| crystal | symmetry | functional | result |
|---|---|---|---|
| CaAg5SbO6 | P-31c | r²SCAN | quadrupole coupling size (Sb) 1.56 MHz; highest NQR line (Sb) 0.468 MHz; field gradient Vzz (O) 8.37 ×10²¹ V/m²; field gradient's asymmetry (O) 0.73; quadrupole coupling size (O) 5.18 MHz; highest NQR line (O) 1.43 MHz |
| Hf₂Ru₅GaSi₂ | #127 | r²SCAN | unscreened plasma energy of free electrons 2.65 eV; least unscreened plasma energy over polarisations 1.79 eV; lowest plasmon 21.30 eV; sunlight absorbed by an opaque piece 51 %; daylight through a 10 nm film 21 %; width of hyperbolic range 0.00 eV |
| La4InBi | C2/c | r²SCAN | bulk modulus 37 GPa |
| RhAu₂Bi₄ | #12 | r2SCAN+rVV10 | plasma frequency 3.53 eV; rms Fermi velocity 4.96 ×10⁵ m/s; resistivity times mean free path 21.3 ×10⁻¹⁶ Ω m²; lowest plasma frequency 3.07 eV; highest plasma frequency 3.97 eV; resistivity times mean free path along best axis 17.9 ×10⁻¹⁶ Ω m² |